NaAuGe [Imm2], neutral point defect v_Au, 24-atom cell, from the pure elements; HSE06 (remark: doubtful: it includes the strain energy of another functional's geometry); formation energy 1.30 eV
Li2Pb2S3 [C2/m]; DD-r²SCANH+SOC; calculated band gap 1.46 eV
Fe3Co4 [R-3m]; PBEsol; density of states within about 0.4 eV of the Fermi level 0.855 states/eV per atom; spin polarisation near the Fermi level -55.29 %; largest spin moment on one atom 2.732 μB
Li2HfCl6, 2D slab; rMS-RPBEl; electron affinity 3.58 eV
AsSeCl [P2_1/m]; LDA; calculated smallest direct gap 0.974 eV
CaPdGa2Ge [I4mm], (100)-oriented surface, 6.2 Å film; PBEsol; density of states within about 0.2 eV of the Fermi level 0.531 states/eV per atom
KAg2SbSe4 [I-42m], (100) surface, 17.5 Å film; MS1; ionization potential 4.91 eV
Sc9Ni3PtAu5 [Cm], close pair; optB88-vdW (remark: doubtful: the cells may differ in a second way, such as a distortion that only some of them made, so their differences needn't come from the stated change); density of states within about 0.4 eV of the Fermi level 0.743 states/eV per atom